Calculated properties

K2Al2S3Te (C2), on the lattice of Ag2Al2S3Te; r2SCAN; directional harmonic mean hole mass ⟨1/m_h*⟩⁻¹: 0.894 m0
K3MoO4 (I-43m); PBEsol; electronic density of states near the Fermi level (within about 0.2 eV): 0.571 states/eV per atom; spin polarisation near the Fermi level: 92.53 %; largest on-site spin moment: 0.675 Bohr magnetons